WGeAs in #12; DFT-r2SCAN; 44 component of the elastic stiffness tensor in Voigt notation: 143 GPa; 55 component of the elastic stiffness tensor in Voigt notation: 116 GPa; 66 component of the elastic stiffness tensor in Voigt notation: 105 GPa; 15 component of the elastic stiffness tensor in Voigt notation: 6.1 GPa; 25 component of the elastic stiffness tensor in Voigt notation: 25.2 GPa; 35 component of the elastic stiffness tensor in Voigt notation: -19.3 GPa
AlPd5Sb in #123; DFT-r2SCAN; DOS at EF: 0.26 per eV per atom
HfBaGeO5 in #15; DFT-r2SCAN; formation enthalpy: -2.98 eV per atom
AlPd6Sb in #123; DFT-r2SCAN; shear modulus G: 63.2 GPa; Young modulus: 169 GPa; Poisson's ratio (μ): 0.34; mass density: 10.6 g/cm³; hydrostatic bulk modulus: 173 GPa; universal anisotropy: 0.30
AuSr2Ba6 in #225; DFT-r2SCAN; average Ba Bader charge: 0.60 e; average Sr Bader charge: -0.81 e; average Au Bader charge: -1.84 e
(NH4)2Pd(C2O4)2·2H2O in #14; r2SCAN+rVV10; energy separation between the two highest valence bands: 0.00 eV
IrPtBa2N2 in #47; DFT-r2SCAN; optical absorption per unit volume of a small spherical particle in water between 400 and 700 nm: 28 μm²/μm³; optical absorption per unit volume of a small spherical particle in water between 700 and 1350 nm: 7.1 μm²/μm³
SnBaTe2 in #123; r2SCAN+rVV10; energy separation between the two highest valence bands: 0.88 eV
Zn3NiSr in #221; DFT-r2SCAN; absorptive part of the interband relative permittivity at 3 eV: 12; absorptive part of the interband relative permittivity at 5 eV: 4.9
PaKRb2O4 in #10; DFT-r2SCAN; V/N: 19.4 Å³/atom
spinel CdTm2S4; DFT-r2SCAN (remark: 4f levels left out); ΔE_hull: 0.0 meV atom⁻¹; mass density: 5.60 g/cm³; vs lab value: density = 5.63 g/cm³ (spinel)
SiP4H8 in #14; r2SCAN+rVV10; average Si Bader charge: 2.09 e; average P Bader charge: 0.46 e; average H Bader charge: -0.49 e
InBaO3 in #221; DFT-r2SCAN; μ0M: 0.15 T; P(EF): -100 %
kermesite (Sb2OS2) in P-1; GW (G0W0 from r2SCAN); calculated bandgap energy: 2.21 eV
HgLi4 in #87; DFT-r2SCAN; Fermi-level DOS projected onto Hg 5d orbitals (per eV per Hg atom): 0.011
Ga4ZnSc in #71; DFT-r2SCAN; V/N: 16.9 Å³/atom
Cu4RbS3 in #123; DFT-r2SCAN; ρλ along the worst axis: 114 ×10⁻¹⁶ Ω m²
Cu5LiI6 in #156; r2SCAN+rVV10; ΔE_hull: 31 meV atom⁻¹; crystal binding energy relative to isolated atoms: 2.94 eV per atom; mass density: 5.61 g/cm³; formation energy per atom including spin-orbit coupling: -0.343 eV per atom
Bi2Sr2O7 in #74; r2SCAN shifted to the HSE06 gap; refractive index extrapolated to infinite wavelength: 2.14; high-frequency dielectric constant ε∞: 4.58; RI at 589 nm: 2.34; Δn (long-wavelength limit): 0.018; double refraction for 589 nm light: 0.022; direct absorption onset at α = 1 μm⁻¹: 2.00 eV
C22H40N2O4 in #2; r2SCAN+rVV10 shifted to the HSE06 gap; refractive index at 589 nm at 40° to the c axis: 1.53; refractive index at 589 nm in a direction 52° from the b axis: 1.63; refractive index at 589 nm in a direction 39° from the b axis: 1.67
Ag4CuPd4 in #139; DFT-r2SCAN; K0: 142 GPa
BiZr4As2P in #187; DFT-r2SCAN; average Zr Bader charge: 1.59 e; average Bi Bader charge: -1.20 e; average As Bader charge: -1.77 e; average P Bader charge: -1.63 e
Pt3Se4 in #227; DFT-r2SCAN; average Pt Bader charge: 0.06 e; average Se Bader charge: -0.05 e
Zn4Mg7La3 in #12; DFT-r2SCAN; average La Bader charge: 1.16 e; average Mg Bader charge: 0.97 e; average Zn Bader charge: -2.57 e